First-principles data

LaSrO4(010) slab [Cm], 10.1 Å thick film / r²SCAN+D3(BJ)-ATM / N(E) within ~0.2 eV of EF: 1.172 states/eV per atom
CuTi4Si4(010) slab [C2/m], 3.6 Å thick film / HSE06 / N(E) within ~0.2 eV of EF: 0.684 states/eV per atom
La2ScTe2S2 [I4/mmm], (100) surface, 9.5 Å film / r2SCAN / N(E) within ~0.2 eV of EF: 0.676 states/eV per atom
RuNbZrC(11-20) slab [P-6m2], 4.7 Å thick film / PBEsol / N(E) within ~0.2 eV of EF: 0.805 states/eV per atom
Ga4S3Te3 [Cm], sheet, 1 layer / LDA / N(E) within ~0.2 eV of EF: 0.143 states/eV per atom
Sc2Y2CSb2(100) slab [I4/mmm], 8.9 Å thick film / HSE06 / N(E) within ~0.2 eV of EF: 0.476 states/eV per atom
Al3V5(100) slab [I4/mmm], 7.3 Å thick film / HISS / N(E) within ~0.2 eV of EF: 0.548 states/eV per atom
V3Ti [Cmcm] / r2SCAN / N(E) within ~0.2 eV of EF: 1.542 states/eV per atom
Ga2CoIr(110) slab [P4/mmm], 4.2 Å thick film / r2SCAN / N(E) within ~0.2 eV of EF: 0.509 states/eV per atom / near-EF spin polarization: -5.64 % / maximum local spin moment: 1.657 μB
Co5Cr(010) slab [Cm], 3.7 Å thick film / vdW-DF2 (remark: doubtful) / N(E) within ~0.2 eV of EF: 1.404 states/eV per atom / near-EF spin polarization: -52.08 % / maximum local spin moment: 1.634 μB
Ag2FeLa5(010) slab [Pbam], 18.3 Å thick film / r2SCAN / N(E) within ~0.2 eV of EF: 1.012 states/eV per atom
YMg2Sr(110) slab [P4/mmm], 13.9 Å thick film / PBEsol / N(E) within ~0.2 eV of EF: 1.268 states/eV per atom
InPt5, (010) slab, approx. thickness: 8 Å, orientation: {110} (parent cubic basis) / optB86b-vdW / N(E) within ~0.2 eV of EF: 1.243 states/eV per atom
Al4Mo(100) slab [I4/m], 6.5 Å thick film / LDA / N(E) within ~0.2 eV of EF: 0.590 states/eV per atom
Pt3Co4(100) slab [I4/mmm], 6.6 Å thick film / r2SCAN / N(E) within ~0.2 eV of EF: 0.858 states/eV per atom / near-EF spin polarization: -58.55 % / maximum local spin moment: 2.186 μB
AlAu(100) slab [Pnma], 6.2 Å thick film / rVV10 / N(E) within ~0.2 eV of EF: 0.332 states/eV per atom
SnInSe3(001) slab [P-1], 14.4 Å thick film / r2SCAN / N(E) within ~0.2 eV of EF: 0.270 states/eV per atom
Ta2MoCo9 [P-3m1], (0001) surface, 12.4 Å film / r2SCAN / N(E) within ~0.2 eV of EF: 1.017 states/eV per atom
CoCaSb2(100) slab [P4/nmm], 8.5 Å thick film / HSE06 / N(E) within ~0.2 eV of EF: 0.250 states/eV per atom / near-EF spin polarization: 10.08 % / maximum local spin moment: 2.000 μB
PdPtMo(010) slab [Imm2], 9.8 Å thick film / r2SCAN / N(E) within ~0.2 eV of EF: 0.893 states/eV per atom
CuPt2Co, (110) slab, thickness ~8 Å, Rh replacing the outermost Co atoms / LDA / N(E) within ~0.2 eV of EF: 1.226 states/eV per atom / near-EF spin polarization: -42.21 % / maximum local spin moment: 1.950 μB
Sn2Al3RhY3 [P-62m] / HSE06 / N(E) within ~0.2 eV of EF: 0.215 states/eV per atom
Sc4GaGeC2 [P-6m2], (11-20) surface, 8.2 Å film / HSE06 (remark: doubtful) / N(E) within ~0.2 eV of EF: 0.202 states/eV per atom
Cu2PtCo2 [Immm] / optPBE-vdW / N(E) within ~0.2 eV of EF: 0.877 states/eV per atom / near-EF spin polarization: -56.88 % / maximum local spin moment: 1.634 μB
Ga4ZrSc [Imm2] / rev-vdW-DF2 / N(E) within ~0.2 eV of EF: 0.419 states/eV per atom
Al2Ru3Ta(110) slab [P4/mmm], 8.7 Å thick film / r²SCAN+SOC (remark: doubtful) / N(E) within ~0.2 eV of EF: 0.679 states/eV per atom
In4PdY5 [P4/mmm] / PBEsol / N(E) within ~0.2 eV of EF: 0.585 states/eV per atom
ZnPtSr(11-20) slab [P-6m2], 8.6 Å thick film / HSE12s+SOC (remark: doubtful) / N(E) within ~0.2 eV of EF: 0.426 states/eV per atom
ScLaSe2(11-20) slab [R-3m], 11.9 Å thick film / HSE12s / N(E) within ~0.2 eV of EF: 0.435 states/eV per atom
Sn2PdLa(001) slab [Cmcm], 4.6 Å thick film / HSE06 / N(E) within ~0.2 eV of EF: 0.667 states/eV per atom
hcp gold(11-20) slab [P63/mmc], 5.7 Å thick film / PBEsol (remark: doubtful) / N(E) within ~0.2 eV of EF: 0.472 states/eV per atom
Rh2HfY2 [P4/mbm] / PBEsol / N(E) within ~0.2 eV of EF: 0.727 states/eV per atom